Simulation summary

Cs3SrCd2F9 [P-3m1, No. 164] by DFT (r2SCAN) -> effective mass of electrons in the (001) plane 0.49 mₑ, me*[001] 0.60 mₑ
Ta2RuSi2 [P4/mbm], 99Ru Mössbauer spectrum by DFT (r2SCAN) -> Ru isomer shift relative to Ru metal -0.25 mm/s, Ru quadrupole interaction eQV_zz -0.07 mm/s, ruthenium electric field gradient (Vzz) -0.94 ×10²¹ V/m², Ru quadrupolar asymmetry parameter ηQ 0.00
C14H26CdN2O12 [P-1, No. 2] by r²SCAN+rVV10 shifted to the HSE06 gap -> photon energy at which the direct absorption coefficient reaches 1 μm⁻¹ 4.18 eV, calculated onset–gap separation (E_onset − E_gap) 0.00 eV, photon energy at which the direct absorption coefficient reaches 10 μm⁻¹ 4.53 eV, coefficient of direct absorption for 589 nm light 0.00 per μm, η_max of an ideal 0.5 μm thick solar cell (direct transitions only) 0.0 %
CaCrF5 [C2/c, No. 15] by r²SCAN+U -> max. atomic-sphere spin moment ms 2.37 μ_B, average spin splitting within 1 eV below the valence band maximum 0.013 eV, average spin splitting within 1 eV above the conduction band minimum 0.003 eV
ScTiSb [P4/nmm, No. 129] by DFT (r2SCAN) (remark: metallic, and in good metals electrons carry most of the heat) -> B/G ratio 1.97, longitudinal elastic wave velocity (vl) 5.30 km/s, transverse sound velocity 2.92 km/s, Debye-averaged speed of sound 3.25 km/s, Debye temperature TD 351 K, glass limit of κ_lat 0.81 W/m-K
TiNbMnRh [P4mm, No. 99] by DFT (r2SCAN) (remark: metallic, and in good metals electrons carry most of the heat) -> B/G ratio 1.99, longitudinal elastic wave velocity (vl) 5.60 km/s, transverse sound velocity 3.07 km/s, Debye-averaged speed of sound 3.43 km/s, Debye temperature TD 411 K, glass limit of κ_lat 1.1 W/m-K
Ca2Pd6SiB [R-3m, No. 166] by DFT (r2SCAN) -> partial DOS of Ca 3d states at EF per eV and Ca atom 0.19, partial DOS of Pd 4d states at EF per eV and Pd atom 0.17, partial DOS of Si 3p states at EF per eV and Si atom 0.57, partial DOS of B 2p states at EF per eV and B atom 0.56
AgIn3Bi [P21/m, No. 11] by r²SCAN+rVV10 -> silver 4d occupation number per atom 9.7, band center ε_4d − EF of occupied Ag states -5.36 eV, indium 5s occupation number per atom 1.3, band center ε_5s − EF of occupied In states -5.00 eV, indium 5p occupation number per atom 1.9, band center ε_5p − EF of occupied In states -3.44 eV